rhombohedral Hg₄SSe₂Te in R3m, #160; Stillinger-Weber (force field); B_0: 51 GPa
hexagonal K₄Na₂PBi in P-6m2, #187, at the lattice parameters of K₄Na₂AsBi; PET-MAD-S 1.6 (machine-learned potential); B_0: 13 GPa
monoclinic Ni₂AgCu₅ in C2/m, #12; PET-OMat-S (machine-learned potential); B_0: 148 GPa
monoclinic Pd₄AuCuSn₄ in Pm, #6; r²SCAN; B_0: 118 GPa
monoclinic Cs₂BaZn₂Se₄ in C2/m, #12; r²SCAN; B_0: 19 GPa
rhombohedral Ca₂Ag₃Ga in R-3m, #166; r²SCAN; B_0: 61 GPa
monoclinic Li₂CdSiS₂Te₂ in C2, #5; r²SCAN; B_0: 37 GPa
ZnCd5Se3Te3 in Pm; SevenNet-0 (machine-learned potential); B_0: 39 GPa
rhombohedral Zr₂Au₂C in R-3m, #166, at the lattice parameters of Ti₂Au₂C; HSE; B_0: 273 GPa
monoclinic NbAu₆Ag in C2/m, #12; SevenNet-l3i5 (machine-learned potential); B_0: 140 GPa
rhombohedral ordered Cd₀.₇₅Mg₀.₂₅Se in R3m, #160; GGA-PBEsol; B_0: 51 GPa
trigonal Mg₂HgCdTe₄ in P3m1, #156; MACE-MPA-0 (machine-learned potential); B_0: 34 GPa